compound  symmetry  system  functional  result
PdBaAs2  #63  -  GGA-PBEsol  lowest optical phonon at the zone centre (negative if imaginary) 68.19 cm⁻¹
ZnCdSr  #129  -  HSE  lowest optical phonon at the zone centre (negative if imaginary) 67.81 cm⁻¹
PtPdH6  #148  -1.6% biaxial strain in the (10-10) plane  SevenNet-l3i5 (machine-learned potential)  lowest optical phonon at the zone centre (negative if imaginary) -438.4 cm⁻¹
MnNa2I5Br  #107  -  GGA-PBEsol  lowest optical phonon at the zone centre (negative if imaginary) -38.68 cm⁻¹
MoZr2HfN4  #47  -  SevenNet-0 (machine-learned potential)  lowest optical phonon at the zone centre (negative if imaginary) -141.4 cm⁻¹
ZnCdMgO3  #8  -  PET-OMAD-S (machine-learned potential)  lowest optical phonon at the zone centre (negative if imaginary) 86.55 cm⁻¹; mean lattice thermal conductivity at 300 K 14.88 W/(m K); mean lattice thermal conductivity at 300 K with a single isotope of each element 15.51 W/(m K)
BiIn4  #164  -1.6% uniaxial strain along [1-100]  GGA-PBEsol  lowest optical phonon at the zone centre (negative if imaginary) 18.83 cm⁻¹
AlIrTaLi  #216  +1.5% biaxial strain in the (001) plane  r2SCAN+D3(BJ)  lowest optical phonon at the zone centre (negative if imaginary) 168.2 cm⁻¹; mean electronic relative permittivity 18.64; long-wavelength refractive index (mean over directions) 4.318
TaGeAs  #107  -  optB88-vdW  lowest optical phonon at the zone centre (negative if imaginary) 140.8 cm⁻¹
Ca3PBr3  Pm-3m  -0.5% uniaxial strain along [001]  r²SCAN  lowest optical phonon at the zone centre (negative if imaginary) 43.76 cm⁻¹; mean electronic relative permittivity 4.466; long-wavelength refractive index (mean over directions) 2.113
half-Heusler MgCuSb  F-43m  on the lattice of MgRhSb  GGA-PBEsol  lowest optical phonon at the zone centre (negative if imaginary) 163.6 cm⁻¹
In5As4Sb  #160  at 1.5 GPa  r²SCAN  lowest optical phonon at the zone centre (negative if imaginary) 27.71 cm⁻¹
In7P6Sb  R3m  +1.5% shear strain between [1-100] and [11-20]  PET-OMAD-S (machine-learned potential)  lowest optical phonon at the zone centre (negative if imaginary) 20.20 cm⁻¹
PdMo2Nb3  #123  -  PET-MAD-S 1.6 (machine-learned potential)  lowest optical phonon at the zone centre (negative if imaginary) 82.00 cm⁻¹
Sc4Se3SCl4  #42  +2% biaxial strain in the (001) plane  HSE06+D3(BJ)  lowest optical phonon at the zone centre (negative if imaginary) 82.72 cm⁻¹
TiSn2Se4Te2  #12  at 6 GPa  rVV10  lowest optical phonon at the zone centre (negative if imaginary) 42.15 cm⁻¹
CuRhTi  #15  +4.5% biaxial strain in the (010) plane  MACE-MPA-0 (machine-learned potential)  lowest optical phonon at the zone centre (negative if imaginary) 41.80 cm⁻¹
VWC2  #157  -  PET-OMat-S (machine-learned potential)  lowest optical phonon at the zone centre (negative if imaginary) 139.7 cm⁻¹
Sn2NbZrSb2  #99  on the lattice of ZrNbGe2Sb2  HSE  lowest optical phonon at the zone centre (negative if imaginary) 100.5 cm⁻¹
Ga2In2STe3  #156  -3% biaxial strain in the (0001) plane  r2SCAN+D3(BJ)  lowest optical phonon at the zone centre (negative if imaginary) 16.64 cm⁻¹
B20 NiSi  P213  -3% biaxial strain in the (001) plane  r²SCAN  lowest optical phonon at the zone centre (negative if imaginary) 95.01 cm⁻¹
SnCu2Te3  #44  at 4.5 GPa  r²SCAN  lowest optical phonon at the zone centre (negative if imaginary) 41.63 cm⁻¹
PbCdAg2S4  #121  -  GGA-PBEsol  lowest optical phonon at the zone centre (negative if imaginary) 37.27 cm⁻¹
AlGa3N4  #160  +1.6% uniaxial strain along [11-20]  GFN1-xTB (tight binding)  lowest optical phonon at the zone centre (negative if imaginary) 74.21 cm⁻¹